Calculated properties

Compound	Symmetry	System	Theory	Result
cubic Nb7Ru	Im-3m	-	MACE-MPA-0 (machine-learned potential)	lowest Γ-point phonon frequency excluding acoustic modes (imaginary reported as negative) 96.49 1/cm
monoclinic CoRhAs2	P21/m	-	PBEsol	lowest Γ-point phonon frequency excluding acoustic modes (imaginary reported as negative) 106.6 1/cm
rhombohedral CaAl2As2	R-3m	-	PBEsol	lowest Γ-point phonon frequency excluding acoustic modes (imaginary reported as negative) 87.89 1/cm
trigonal PbMgZn2Te4	P3m1	-	PET-MAD-S 1.6 (machine-learned potential)	lowest Γ-point phonon frequency excluding acoustic modes (imaginary reported as negative) 10.38 1/cm
cubic Li3GaN2	Ia-3	biaxial ε∥ = -2%, (110) plane	PBEsol	lowest Γ-point phonon frequency excluding acoustic modes (imaginary reported as negative) 151.1 1/cm; mean clamped-ion dielectric constant 5.097; orientationally averaged refractive index in the long-wavelength limit 2.258
cubic RhGa2	Fm-3m	-	LDA	lowest Γ-point phonon frequency excluding acoustic modes (imaginary reported as negative) 186.0 1/cm
hexagonal HfAuGa	P-62m	-	MACE-MPA-0 (machine-learned potential)	lowest Γ-point phonon frequency excluding acoustic modes (imaginary reported as negative) 54.49 1/cm
ScTiPt	P-62m	-	PET-OMat-S (machine-learned potential)	lowest Γ-point phonon frequency excluding acoustic modes (imaginary reported as negative) 68.57 1/cm